Relaxed structures from a DFT study of Hf(NMe2)4 adsorbed on GaN(0001), with H on three in four of the top Ga atoms

They can include metastable forms and reference structures, such as a clean host or a free molecule. Learned potentials proposed many of the starting structures, and made any amorphous part.

A slab (C8Ga48H42HfN52), relaxed in r2SCAN+rVV10 with the first 57 atoms held:
151
Lattice="11.0056 0 0 -5.5028 9.5311 0 0 0 35" pbc="T T F"
H 1.828 0.011 5
H -0.904 1.589 5
H 1.828 3.166 5
H 7.331 3.188 5
H 4.598 4.766 5
H 7.331 6.343 5
H 1.828 6.365 5
H -0.904 7.943 5
H 1.828 9.52 5
N 7.339 0.003 6.02
N 4.586 1.589 5.953
N 10.085 1.589 6.02
N 1.836 3.18 6.02
N 7.339 3.174 6.02
N -0.917 4.766 5.953
N 4.582 4.766 6.02
N -3.667 6.357 6.02
N 1.836 6.351 6.02
N -0.921 7.943 6.02
N 4.586 7.943 5.953
N -3.667 9.528 6.02
Ga 3.708 0.068 6.603
Ga 0.917 1.589 6.64
Ga 6.341 1.589 6.603
Ga 3.708 3.109 6.603
Ga -1.795 3.245 6.603
Ga 0.839 4.766 6.603
Ga 6.42 4.766 6.64
Ga -1.795 6.286 6.603
Ga 3.708 6.422 6.603
Ga 0.917 7.943 6.64
Ga 6.341 7.943 6.603
Ga 3.708 9.463 6.603
N 3.668 0 8.559
N 9.171 0 8.559
N 0.917 1.589 8.559
N 6.42 1.589 8.559
N -1.834 3.177 8.559
N 3.668 3.177 8.559
N 0.917 4.766 8.559
N 6.42 4.766 8.559
N -1.834 6.354 8.559
N 3.668 6.354 8.559
N -4.586 7.943 8.559
N 0.917 7.943 8.559
Ga 1.834 0 9.197
Ga 7.337 0 9.197
Ga -0.917 1.589 9.197
Ga 4.586 1.589 9.197
Ga 1.834 3.177 9.197
Ga 7.337 3.177 9.197
Ga -0.917 4.766 9.197
Ga 4.586 4.766 9.197
Ga -3.668 6.354 9.197
Ga 1.834 6.354 9.197
Ga -0.917 7.943 9.197
Ga 4.586 7.943 9.197
N -0.916 1.594 11.133
N 1.816 3.174 11.117
N 7.339 3.189 11.12
N -0.927 4.786 11.139
N 4.596 4.774 11.13
N 1.843 6.349 11.147
N -0.908 7.933 11.143
N -3.686 9.516 11.148
N 1.852 9.527 11.142
N 4.582 1.577 11.157
N -3.663 6.369 11.157
N 4.583 7.936 11.153
Ga 6.453 1.601 11.735
Ga 3.642 3.204 11.724
Ga 9.202 0.004 11.802
Ga 0.913 1.588 11.797
Ga -1.832 3.192 11.785
Ga 0.9 4.756 11.784
Ga 6.433 4.773 11.798
Ga 3.68 6.348 11.811
Ga -1.835 6.359 11.846
Ga 0.926 7.939 11.772
Ga 6.398 7.932 11.849
Ga -1.86 9.492 11.759
N 0.916 1.591 13.707
N 6.432 1.602 13.703
N -1.849 3.212 13.691
N 3.638 3.175 13.657
N 0.902 4.738 13.71
N 6.44 4.768 13.706
N 0.951 7.948 13.716
N -1.851 9.503 13.741
N 9.204 0.017 13.756
N 3.68 6.304 13.777
N -1.82 6.407 13.814
N 6.354 7.938 13.816
Ga 4.57 1.594 13.964
Ga 7.371 0.025 14.296
Ga 1.825 6.301 14.3
Ga 1.779 0.014 14.44
Ga -0.906 1.665 14.414
Ga 1.82 3.157 14.433
Ga 7.361 3.216 14.441
Ga 4.633 4.689 14.413
Ga -0.855 7.976 14.425
Ga -0.922 4.759 14.459
Ga 7.316 6.347 14.476
Ga 4.499 7.921 14.479
H 7.387 0.057 15.903
H -0.908 1.877 15.95
H 4.681 4.334 15.925
H 1.71 6.324 15.907
H 1.857 0.062 15.995
H 1.924 3.139 15.985
H 7.323 3.131 15.995
H -0.867 4.739 16.017
H 7.239 6.279 16.034
H 5.46 0.942 16.189
N -0.455 8.378 16.42
H 3.734 0.539 16.505
N 3.928 7.883 16.501
C 4.774 0.276 16.725
H 3.737 5.782 16.797
H 9.897 0.392 16.901
H -2.46 7.881 16.951
H 5.766 8.818 17.042
H 5.351 6.402 17.117
H -1.301 6.542 17.09
C 4.282 6.627 17.199
C -1.439 7.612 17.234
Hf 1.694 7.951 17.201
C 4.692 8.932 17.222
H 2.064 4.795 17.437
H 7.235 1.51 17.482
H 4.938 0.47 17.791
H 0.575 4.434 18.288
C 1.506 5.015 18.343
H 4.049 6.719 18.27
H -1.321 7.85 18.294
H 4.524 8.845 18.299
C 7.546 1.223 18.484
N 1.22 6.436 18.484
H 8.565 1.609 18.625
N 2.003 9.311 18.686
H 6.894 1.736 19.204
H 2.083 4.646 19.203
H -0.525 6.073 19.616
C 0.423 6.623 19.686
H 0.196 7.675 19.86
C 2.475 9.014 20.029
H 2.567 7.942 20.19
H 3.461 9.47 20.198
H 0.953 6.242 20.571
H 1.8 9.427 20.792

A slab (C8Ga48H42HfN52), relaxed in r2SCAN+rVV10 with the first 57 atoms held:
151
Lattice="11.0056 0 0 -5.5028 9.5311 0 0 0 35" pbc="T T F"
H 1.828 0.011 5
H -0.904 1.589 5
H 1.828 3.166 5
H 7.331 3.188 5
H 4.598 4.766 5
H 7.331 6.343 5
H 1.828 6.365 5
H -0.904 7.943 5
H 1.828 9.52 5
N 7.339 0.003 6.02
N 4.586 1.589 5.953
N 10.085 1.589 6.02
N 1.836 3.18 6.02
N 7.339 3.174 6.02
N -0.917 4.766 5.953
N 4.582 4.766 6.02
N -3.667 6.357 6.02
N 1.836 6.351 6.02
N -0.921 7.943 6.02
N 4.586 7.943 5.953
N -3.667 9.528 6.02
Ga 3.708 0.068 6.603
Ga 0.917 1.589 6.64
Ga 6.341 1.589 6.603
Ga 3.708 3.109 6.603
Ga -1.795 3.245 6.603
Ga 0.839 4.766 6.603
Ga 6.42 4.766 6.64
Ga -1.795 6.286 6.603
Ga 3.708 6.422 6.603
Ga 0.917 7.943 6.64
Ga 6.341 7.943 6.603
Ga 3.708 9.463 6.603
N 3.668 0 8.559
N 9.171 0 8.559
N 0.917 1.589 8.559
N 6.42 1.589 8.559
N -1.834 3.177 8.559
N 3.668 3.177 8.559
N 0.917 4.766 8.559
N 6.42 4.766 8.559
N -1.834 6.354 8.559
N 3.668 6.354 8.559
N -4.586 7.943 8.559
N 0.917 7.943 8.559
Ga 1.834 0 9.197
Ga 7.337 0 9.197
Ga -0.917 1.589 9.197
Ga 4.586 1.589 9.197
Ga 1.834 3.177 9.197
Ga 7.337 3.177 9.197
Ga -0.917 4.766 9.197
Ga 4.586 4.766 9.197
Ga -3.668 6.354 9.197
Ga 1.834 6.354 9.197
Ga -0.917 7.943 9.197
Ga 4.586 7.943 9.197
N 1.846 0.01 11.142
N -0.907 1.587 11.135
N 4.586 1.585 11.144
N 1.839 3.169 11.136
N 7.326 3.174 11.132
N 4.588 4.753 11.129
N 7.326 6.348 11.13
N 1.829 6.37 11.138
N 4.582 7.947 11.148
N -0.908 7.95 11.142
N 1.823 9.527 11.148
N -0.914 4.765 11.16
Ga -1.849 6.38 11.742
Ga -4.572 7.952 11.748
Ga 3.683 0.006 11.815
Ga 9.155 0.021 11.778
Ga 0.923 1.592 11.816
Ga 6.41 1.589 11.82
Ga 3.674 3.167 11.817
Ga 9.149 3.151 11.759
Ga 0.955 4.764 11.764
Ga 6.412 4.754 11.804
Ga 3.666 6.33 11.755
Ga 0.914 7.949 11.843
N 9.172 0.025 13.732
N 0.928 1.585 13.749
N 6.423 1.599 13.744
N 3.666 3.174 13.738
N 9.16 3.163 13.714
N 0.947 4.775 13.725
N 6.413 4.76 13.726
N 3.67 6.331 13.693
N -1.866 6.356 13.702
N -4.58 7.947 13.702
N 0.898 7.943 13.799
N -1.818 9.511 13.763
Ga -0.909 4.759 13.996
Ga 4.571 7.938 14.093
Ga 1.85 0.003 14.378
Ga 7.298 6.337 14.368
Ga 1.866 6.367 14.449
Ga -0.95 7.916 14.435
Ga 7.331 0.03 14.471
Ga -0.898 1.608 14.461
Ga 4.595 1.603 14.469
Ga 1.856 3.168 14.475
Ga 7.321 3.18 14.468
Ga 4.587 4.743 14.458
H 7.453 0.069 16.02
H 4.56 1.584 16.029
H -0.92 1.703 16.014
H 1.792 3.226 16.028
H 7.394 3.252 16.024
H 4.606 4.821 16.012
H 2.006 6.332 16
H -3.705 6.485 15.96
H -3.614 9.373 15.973
H -0.021 5.702 16.133
H 4.423 7.519 16.078
H -1.801 5.43 16.306
H 5.21 9.162 16.275
N -1.209 7.487 16.396
C -0.948 6.043 16.614
C 4.798 8.309 16.814
H 0.801 7.93 16.994
H -0.333 9.288 17.101
C -0.226 8.212 17.235
H 3.865 8.653 17.28
Hf -3.209 7.956 17.631
H -0.806 5.849 17.68
N 5.727 7.757 17.733
H 7.341 5.067 17.871
H 0.65 0.823 18.002
H 1.86 2.109 18.052
H 4.687 5.938 18.119
H -0.387 7.957 18.291
C 1.523 1.187 18.543
N 2.595 0.195 18.566
C 5.041 6.841 18.637
H 4.155 1.615 18.708
H -2.26 4.53 18.804
C 7.869 5.194 18.821
N -2.764 6.582 19.045
H 4.163 7.333 19.078
C 3.736 0.762 19.261
H 4.531 0.035 19.409
H 5.699 6.542 19.45
H 1.205 1.438 19.564
H 7.201 4.831 19.614
H 3.433 1.129 20.252
C -2.132 6.754 20.335
H -1.195 6.181 20.407
H -1.908 7.805 20.519
H -2.786 6.404 21.146

A slab (Ga48H18N48), relaxed in r2SCAN+rVV10 with the first 57 atoms held:
114
Lattice="11.0056 0 0 -5.5028 9.5311 0 0 0 28" pbc="T T F"
H 1.828 0.011 5
H -0.904 1.589 5
H 1.828 3.166 5
H 7.331 3.188 5
H 4.598 4.766 5
H 7.331 6.343 5
H 1.828 6.365 5
H -0.904 7.943 5
H 1.828 9.52 5
N 7.339 0.003 6.02
N 4.586 1.589 5.953
N 10.085 1.589 6.02
N 1.836 3.18 6.02
N 7.339 3.174 6.02
N -0.917 4.766 5.953
N 4.582 4.766 6.02
N -3.667 6.357 6.02
N 1.836 6.351 6.02
N -0.921 7.943 6.02
N 4.586 7.943 5.953
N -3.667 9.528 6.02
Ga 3.708 0.068 6.603
Ga 0.917 1.589 6.64
Ga 6.341 1.589 6.603
Ga 3.708 3.109 6.603
Ga -1.795 3.245 6.603
Ga 0.839 4.766 6.603
Ga 6.42 4.766 6.64
Ga -1.795 6.286 6.603
Ga 3.708 6.422 6.603
Ga 0.917 7.943 6.64
Ga 6.341 7.943 6.603
Ga 3.708 9.463 6.603
N 3.668 0 8.559
N 9.171 0 8.559
N 0.917 1.589 8.559
N 6.42 1.589 8.559
N -1.834 3.177 8.559
N 3.668 3.177 8.559
N 0.917 4.766 8.559
N 6.42 4.766 8.559
N -1.834 6.354 8.559
N 3.668 6.354 8.559
N -4.586 7.943 8.559
N 0.917 7.943 8.559
Ga 1.834 0 9.197
Ga 7.337 0 9.197
Ga -0.917 1.589 9.197
Ga 4.586 1.589 9.197
Ga 1.834 3.177 9.197
Ga 7.337 3.177 9.197
Ga -0.917 4.766 9.197
Ga 4.586 4.766 9.197
Ga -3.668 6.354 9.197
Ga 1.834 6.354 9.197
Ga -0.917 7.943 9.197
Ga 4.586 7.943 9.197
N 1.831 0.011 11.131
N -0.911 1.578 11.133
N 1.831 3.171 11.131
N 7.337 3.175 11.13
N 4.582 4.772 11.132
N 1.842 6.364 11.133
N -0.903 7.948 11.133
N 4.578 7.945 11.134
N 1.841 9.523 11.134
N 4.588 1.589 11.163
N -0.91 4.759 11.163
N 7.33 6.355 11.161
Ga -1.818 6.376 11.731
Ga 0.913 1.592 11.829
Ga 6.453 1.575 11.777
Ga 9.163 3.138 11.773
Ga 3.652 3.203 11.776
Ga 6.398 4.736 11.779
Ga 0.962 4.772 11.774
Ga 3.671 6.365 11.825
Ga 0.933 7.945 11.829
Ga 6.391 7.981 11.774
Ga -1.85 9.511 11.777
Ga 3.67 9.526 11.827
N 9.172 -0.001 13.742
N 0.92 1.585 13.738
N 6.449 1.6 13.735
N 3.656 3.199 13.732
N 9.156 3.153 13.727
N 6.408 4.748 13.731
N 0.946 4.763 13.73
N -1.822 6.368 13.745
N 3.667 6.352 13.738
N 0.918 7.944 13.739
N -4.59 7.972 13.728
N -1.836 9.513 13.734
Ga 4.592 1.597 14.009
Ga -0.898 4.736 14.007
Ga 7.311 6.362 14.011
Ga 1.829 0.024 14.493
Ga 10.102 1.555 14.49
Ga 1.82 3.15 14.492
Ga 7.34 3.182 14.495
Ga 4.563 4.792 14.493
Ga 1.848 6.377 14.489
Ga 4.558 7.942 14.487
Ga -0.868 7.97 14.501
Ga 1.854 9.513 14.489
H 7.296 0.028 16.035
H -0.92 1.639 16.035
H 1.848 3.187 16.038
H 7.351 3.228 16.041
H 4.624 4.736 16.038
H 1.801 6.332 16.035
H -0.961 7.919 16.044
H 4.633 7.923 16.032
H -3.628 9.511 16.038
